PBEsol ΔSCF on r²SCAN+rVV10 geometries predicts that an N atom (in C4H13N2OZr; bonded to 2 C and Zr; accepting an H bond from O; one of 2 alike) of the adsorbed product of the step O-Zr(NMe2)3* + H2O → O-Zr(NMe2)2(OH)* + HNMe2 (earlier: Zr(NMe2)4 binds at O-H and loses NMe2 as HNMe2) on hydroxylated hexagonal La2O3(0001), with 10.0 OH per nm² (coverage 0.83 per nm²) (remark: its lab check passed, but had no case like this; one of several forms of this termination; the surface is metastable, as it has a lower form; the product may have lower forms; a little less sure, as it converged slowly) has a N 1s core ionization energy (relative to the vacuum level of the surface with no adsorbate, calibrated using one experimental peak) of 401.03 eV.

HSE06 hybrid DFT predicts that an interfacial N dangling bond backed by three Ga, with H added, in Si₃N₄/GaN(11̄00) (0.8 Å into the GaN from interface 1) (remark: one site in one model; a lower structure may be missing; not checked against measurements) has an Eb,H (positive if bound) w.r.t. interstitial H 5.3 Å into GaN at EF = EV(GaN) of 0.87 eV, a binding energy of H (positive for bound) referenced to the H interstitial 5.3 Å deep in GaN, EF at midgap of GaN of 3.45 eV and a dissociation energy to interstitial H 5.3 Å inside the GaN, Fermi level at the bottom of the GaN conduction band of 2.62 eV.